Simulation summary

Ru₂SrAs₂ (space group I4/mmm) was studied in DFT (PBE), where its density of electronic states g(E) within roughly 0.2 eV on either side of the Fermi level equals 0.339 states/eV per atom.
Within LDA (VWN), hexagonal molybdenum phosphide (uniaxial [0001] strain of -0.8%) is found to have a density of electronic states g(E) within roughly 0.2 eV on either side of the Fermi level of 0.387 states/eV per atom and an avg. Fermi velocity vF of 6.272 10⁵ m/s.
Within rev-vdW-DF2, Al₂CuAg (space group P4mm) (in the AgCuIn₂ lattice) is found to have a density of electronic states g(E) within roughly 0.2 eV on either side of the Fermi level of 0.424 states/eV per atom.
Within r2SCAN meta-GGA, NbHfSr₂O₆ (space group P4/mmm) is found to have a density of electronic states g(E) within roughly 0.2 eV on either side of the Fermi level of 0.230 states/eV per atom.
Within DFT (PBE), In₂Ni₃Pd (space group P6̄m2) (-1% equibiaxial strain in (0001)) is found to have a density of electronic states g(E) within roughly 0.2 eV on either side of the Fermi level of 0.827 states/eV per atom.
Ni₃PtGeSi₃ (space group Pm) (uniaxial [010] strain of +2.4%) was studied in DFT (PBE), where its density of electronic states g(E) within roughly 0.2 eV on either side of the Fermi level equals 0.292 states/eV per atom.
Al₅Cu₂Ni₃ (space group P4/mmm) was studied in DFT-LDA (remark: doubtful: the k-mesh, or the interpolation on it, may be too coarse), where its density of electronic states g(E) within roughly 0.2 eV on either side of the Fermi level equals 0.272 states/eV per atom.
Within DFT (PBE), WTiO4 (space group Cmmm) is found to have a density of electronic states g(E) within roughly 0.2 eV on either side of the Fermi level of 0.626 states/eV per atom, a VRH shear modulus G of 106.3 GPa and an isotropic Young's modulus in the Voigt–Reuss–Hill (VRH) scheme of 277.7 GPa.
Within r2SCAN meta-GGA, AuLa (space group Cmcm) is found to have a density of electronic states g(E) within roughly 0.2 eV on either side of the Fermi level of 0.672 states/eV per atom and an avg. Fermi velocity vF of 4.757 10⁵ m/s.
CuZnSi (space group P6̄2m) was studied in DFT (PBEsol), where its density of electronic states g(E) within roughly 0.2 eV on either side of the Fermi level equals 0.395 states/eV per atom.
LaCoO2Se (space group Pmm2) was studied in LDA+U, where its density of electronic states g(E) within roughly 0.2 eV on either side of the Fermi level equals 0.400 states/eV per atom.
MoTaTe₄ (space group P6̄m2) (+2.4% equibiaxial strain in (0001)) was studied in LDA (VWN), where its density of electronic states g(E) within roughly 0.2 eV on either side of the Fermi level equals 0.529 states/eV per atom.
Cd₂NF (space group R3̄m) (uniaxial [0001] strain of +0.5%) was studied in r2SCAN meta-GGA, where its density of electronic states g(E) within roughly 0.2 eV on either side of the Fermi level equals 0.125 states/eV per atom.
Within r2SCAN meta-GGA, Cu3Au-type Pt₃Ti (+2.4% equibiaxial strain in (001)) is found to have a density of electronic states g(E) within roughly 0.2 eV on either side of the Fermi level of 0.384 states/eV per atom, an avg. Fermi velocity vF of 2.867 10⁵ m/s, an elastic strain energy of 17.56 meV atom⁻¹ and a mean in-plane stress σ∥ (positive = tensile) of 7.578 GPa.
Within r2SCAN meta-GGA, Ag₃InSe₂ (space group Pmmm) (in the InNa₃Se₂ lattice) (remark: doubtful: the k-mesh, or the interpolation on it, may be too coarse) is found to have a density of electronic states g(E) within roughly 0.2 eV on either side of the Fermi level of 0.259 states/eV per atom.
Ni₂MnSb (space group P6₃/mmc) was studied in DFT (PBEsol), where its density of electronic states g(E) within roughly 0.2 eV on either side of the Fermi level equals 0.610 states/eV per atom, its spin polarization near the Fermi level equals -8.62 % and its largest single-site spin moment (m_max) equals 3.616 Bohr magnetons.